DFT results

Within BEEF-vdW, Ge2 Nb1 (space group I4/mmm, #139) (remark: without LO-TO splitting) is found to have a highest optical phonon frequency at Γ of 211 cm^-1. Within r2SCAN+D3(BJ), Pd1 Rh2 Sn1 (space group I4/mmm, #139) is found to have a near-Fermi-level density of states (DOS, window half-width ≈ 0.2 eV) of 1.228 states/eV per atom, a Fermi-surface average of vF of 2.770 10⁵ m/s, a Drude ħω_p (rms average over x, y and z) of 4.932 eV, a basal-plane Drude plasma energy ħω_p of 4.540 eV, a bare c-axis plasma frequency ωp,c of 5.635 eV and an orientationally averaged ρλ figure of merit of 8.102 10⁻¹⁶ Ω m². Within MS0, Mg3HgS4 (space group P-43m) is found to have a conduction-band effective mass of 0.24 mₑ. Ag3 Zn1 (space group Pm-3m, #221) was studied in DFT (r2SCAN), where its atomic volume equals 16.5 A^3/atom. Within r2SCAN+rVV10, Ga5NAs4 (space group R3m) is found to have an atomic volume of 20.2 A^3/atom. Within DD-RSH-CAM, Cd1 N2 Si1 (space group I-42d, #122) is found to have a theoretical lowest direct band-gap energy E_dir of 4.133 eV. Ni2 Si2 Ta1 (space group I4/mmm, #139) was studied in hybrid DFT (HSE06), where its bulk modulus B equals 221 GPa. Within DFT (PBEsol), Cl5 F3 Pt2 (space group Cm, #8) is found to have an average distance from the Pt site to its first coordination shell of 2.171 Å. Within PET-OMat-S (machine-learned potential), Cu1 Hf1 Pd2 (space group I4/mmm, #139) is found to have an arithmetic mean of the Voigt and Reuss shear moduli of 65.23 GPa, a VRH-averaged elastic modulus E of 172.6 GPa, a C11 of 209.0 GPa, a C12 of 150.7 GPa, a C13 of 126.3 GPa and a C33 of 239.1 GPa. Within DFT (r2SCAN), ordered W0.75Mo0.25C (space group Amm2, #38) is found to have an electron-phonon coupling constant λ of 0.164 and an electron mean free path at 300 K of 22.75 nm. Mg2Ga2S5 (space group P-3m1) was studied in BEEF-vdW, where its ΔEf equals -1.11 eV/atom. YScN2 (space group Pmmn) was studied in PET-OMat-S+D3(BJ) (machine-learned potential), where its atomic volume equals 12.8 A^3/atom.